DFT results

KCr(PO4)F in #33 was studied in r2SCAN+U, where its average K Bader charge equals 0.89 e, its average Cr Bader charge equals 2.00 e, its average P Bader charge equals 3.88 e, its average O Bader charge equals -1.51 e and its average F Bader charge equals -0.75 e.
AgSnCl6 in #12 was studied in r2SCAN+rVV10, where its shortest Sn–Cl distance equals 2.38 angstrom and its shortest Ag–Cl distance equals 2.47 angstrom.